CsRbHgF₆ (space group #156)
functional: HSE06
calculated smallest valence-to-conduction band separation at the same k-point: 2.59 eV
bandgap calculated with spin–orbit coupling (SOC): 2.49 eV